Relaxed structures from a DFT study of these cases:
- the etch step (*Si)2(*SiH)SiH + F2(g) → (*Si)(*SiH)SiHF + *SiF (F2 breaking the Si-Si back bond; doped with As; As in place of a subsurface Si, two bonds from the site) on Si(100)-(2×1), with one H on each dimer atom
- the etch step F2(g) → F (on the site's neighbour Si) + F (on the site's neighbour Si), with the surface's Si-Si and As-Si parted (the first reaction of F2 near the Si-Si back bond of (*Si)2(*SiH)SiH; doped with As; As in place of a subsurface Si, two bonds from the site) on Si(100)-(2×1), with one H on each dimer atom

They can include metastable forms, forms that only their symmetry keeps from distorting, and reference structures, such as a clean host or a free molecule. Many lattices were held, and may come from another functional. Learned potentials proposed many of the starting structures, and made any amorphous part.

A slab (1 As, 2 F, 24 H and 55 Si atoms, net moment 1 μB), relaxed in r2SCAN+rVV10 with the first 32 atoms held:
82
Lattice="10.8715 0 0 0 10.8715 0 0 0 25" pbc="T T F"
H 0.806 0.806 6.005
H 6.239 0.804 6
H 1.912 1.912 6.005
H 7.35 1.914 6
H 3.524 3.524 6.005
H 8.957 3.522 6
H 4.63 4.63 6.005
H 10.068 4.632 6
H 0.804 6.239 6
H 6.242 6.242 6.005
H 7.348 7.348 6.005
H 1.914 7.35 6
H 3.522 8.957 6
H 8.959 8.959 6.005
H 4.632 10.068 6
H 10.066 10.066 6.005
Si 0 0 6.928
Si 5.436 0 6.928
Si 2.718 2.718 6.928
Si 8.154 2.718 6.928
Si 0 5.436 6.928
Si 5.436 5.436 6.928
Si 2.718 8.154 6.928
Si 8.154 8.154 6.928
Si 4.077 1.359 8.287
Si 9.513 1.359 8.287
Si 1.359 4.077 8.287
Si 6.795 4.077 8.287
Si 4.077 6.795 8.287
Si 9.513 6.795 8.287
Si 1.359 9.513 8.287
Si 6.795 9.513 8.287
Si 8.126 0.025 9.631
Si 5.46 2.694 9.647
Si 10.85 2.745 9.631
Si 8.186 5.401 9.64
Si 2.694 5.465 9.642
Si 0.036 8.12 9.649
Si 5.405 8.176 9.64
Si 2.745 10.844 9.655
Si 1.349 1.378 10.92
Si 4.082 4.099 10.921
Si 6.796 6.786 10.892
Si 9.505 9.51 10.891
Si 6.789 1.352 11.078
Si 9.532 4.075 11.078
Si 1.383 6.787 11.106
Si 4.074 9.494 11.103
Si 10.836 0.02 12.208
Si 2.763 2.69 12.222
Si 8.138 8.16 12.207
As 5.316 5.581 12.307
Si 8.145 2.733 12.449
Si 0.018 5.426 12.485
Si 2.718 8.15 12.528
Si 5.432 10.863 12.48
Si 9.563 1.296 13.701
Si 3.997 1.419 13.733
Si 6.708 4.189 13.651
Si 9.433 6.891 13.68
Si 6.87 9.432 13.707
Si 1.243 9.611 13.678
Si 1.08 4.359 14.36
Si 3.796 7.098 14.411
Si 2.188 0.494 14.921
Si 4.966 3.216 14.886
Si 7.66 5.943 14.895
Si 10.352 8.672 14.92
Si 8.65 10.373 14.912
Si 0.473 2.161 14.971
Si 6.008 7.674 15.011
Si 3.277 4.884 15.055
F 0.278 5.207 15.525
F 2.974 7.914 15.585
H 2.554 0.105 16.311
H 5.425 2.848 16.258
H 8.041 5.495 16.264
H 10.733 8.293 16.308
H 8.25 10.764 16.294
H 0.033 2.328 16.391
H 5.923 8.118 16.436
H 3.031 5.029 16.526

A slab (1 As, 2 F, 24 H and 55 Si atoms, net moment 1 μB), relaxed in r2SCAN+rVV10 with the first 32 atoms held:
82
Lattice="10.8715 0 0 0 10.8715 0 0 0 22.5" pbc="T T F"
H 0.806 0.806 6.005
H 6.239 0.804 6
H 1.912 1.912 6.005
H 7.35 1.914 6
H 3.524 3.524 6.005
H 8.957 3.522 6
H 4.63 4.63 6.005
H 10.068 4.632 6
H 0.804 6.239 6
H 6.242 6.242 6.005
H 7.348 7.348 6.005
H 1.914 7.35 6
H 3.522 8.957 6
H 8.959 8.959 6.005
H 4.632 10.068 6
H 10.066 10.066 6.005
Si 0 0 6.928
Si 5.436 0 6.928
Si 2.718 2.718 6.928
Si 8.154 2.718 6.928
Si 0 5.436 6.928
Si 5.436 5.436 6.928
Si 2.718 8.154 6.928
Si 8.154 8.154 6.928
Si 4.077 1.359 8.287
Si 9.513 1.359 8.287
Si 1.359 4.077 8.287
Si 6.795 4.077 8.287
Si 4.077 6.795 8.287
Si 9.513 6.795 8.287
Si 1.359 9.513 8.287
Si 6.795 9.513 8.287
Si 2.719 0.021 9.615
Si 8.131 0.019 9.634
Si 5.458 2.689 9.637
Si 10.85 2.745 9.647
Si 8.205 5.391 9.649
Si 2.685 5.462 9.634
Si 0.029 8.109 9.633
Si 5.407 8.179 9.623
Si 1.358 1.379 10.929
Si 3.99 4 10.884
Si 6.836 6.828 10.87
Si 9.515 9.495 10.875
Si 4.093 9.575 10.983
Si 6.796 1.364 11.063
Si 9.552 4.081 11.112
Si 1.353 6.772 11.083
As 5.403 5.423 12.171
Si 8.185 8.137 12.207
Si 10.85 10.862 12.171
Si 2.704 2.7 12.307
Si 2.694 8.272 12.316
Si 5.441 10.858 12.435
Si 8.142 2.722 12.451
Si 0.066 5.401 12.565
Si 4.237 7.013 13.517
Si 9.537 1.23 13.646
Si 1.256 9.584 13.65
Si 4.005 1.356 13.715
Si 6.698 4.133 13.72
Si 9.45 6.852 13.705
Si 6.902 9.444 13.655
Si 1.432 3.893 13.887
F 3.217 6.133 14.436
Si 2.18 0.438 14.914
Si 0.408 2.065 14.918
Si 7.634 5.949 14.89
Si 5.994 7.688 14.883
Si 10.366 8.653 14.893
Si 8.66 10.345 14.897
Si 5.033 3.045 14.977
Si 3.006 4.074 15.697
H 5.699 2.498 16.198
H 5.485 8.043 16.239
H 2.549 -0.001 16.289
H 10.843 2.398 16.303
H 7.955 5.545 16.29
H 10.769 8.293 16.284
H 8.263 10.736 16.28
H 3.031 5.25 16.591
F 2.572 2.89 16.733

A slab (1 As, 2 F, 24 H and 55 Si atoms, net moment 1 μB), relaxed in r2SCAN+rVV10 with the first 32 atoms held:
82
Lattice="10.8715 0 0 0 10.8715 0 0 0 22.5" pbc="T T F"
H 0.806 0.806 6.005
H 6.239 0.804 6
H 1.912 1.912 6.005
H 7.35 1.914 6
H 3.524 3.524 6.005
H 8.957 3.522 6
H 4.63 4.63 6.005
H 10.068 4.632 6
H 0.804 6.239 6
H 6.242 6.242 6.005
H 7.348 7.348 6.005
H 1.914 7.35 6
H 3.522 8.957 6
H 8.959 8.959 6.005
H 4.632 10.068 6
H 10.066 10.066 6.005
Si 0 0 6.928
Si 5.436 0 6.928
Si 2.718 2.718 6.928
Si 8.154 2.718 6.928
Si 0 5.436 6.928
Si 5.436 5.436 6.928
Si 2.718 8.154 6.928
Si 8.154 8.154 6.928
Si 4.077 1.359 8.287
Si 9.513 1.359 8.287
Si 1.359 4.077 8.287
Si 6.795 4.077 8.287
Si 4.077 6.795 8.287
Si 9.513 6.795 8.287
Si 1.359 9.513 8.287
Si 6.795 9.513 8.287
Si 2.718 0.022 9.614
Si 8.132 0.019 9.634
Si 5.46 2.688 9.637
Si 10.85 2.745 9.647
Si 2.684 5.464 9.634
Si 0.028 8.11 9.634
Si 5.408 8.176 9.622
Si 8.204 5.39 9.652
Si 1.357 1.38 10.929
Si 3.994 4.004 10.88
Si 6.833 6.822 10.875
Si 9.514 9.494 10.877
Si 4.094 9.576 10.976
Si 6.8 1.364 11.062
Si 9.554 4.081 11.115
Si 1.355 6.777 11.084
As 5.394 5.424 12.183
Si 8.183 8.134 12.209
Si 10.848 10.863 12.176
Si 2.708 2.703 12.298
Si 2.698 8.281 12.312
Si 5.448 10.85 12.427
Si 8.142 2.723 12.453
Si 0.068 5.406 12.566
Si 4.213 7.009 13.532
Si 9.53 1.226 13.655
Si 4.008 1.35 13.698
Si 6.697 4.128 13.726
Si 9.446 6.849 13.708
Si 6.894 9.433 13.658
Si 1.252 9.58 13.653
Si 1.445 3.899 13.879
F 3.158 6.152 14.417
Si 2.185 0.442 14.9
Si 0.416 2.074 14.9
Si 7.629 5.946 14.895
Si 5.98 7.679 14.891
Si 10.362 8.649 14.898
Si 8.652 10.337 14.901
Si 5.054 3.006 14.983
Si 3.014 3.981 15.706
H 5.741 2.421 16.175
H 5.489 8.046 16.249
H 2.56 0.035 16.285
H 0.027 2.416 16.3
H 7.954 5.544 16.294
H 10.767 8.29 16.288
H 8.257 10.728 16.285
H 2.537 2.895 16.617
F 3.116 5.229 16.709
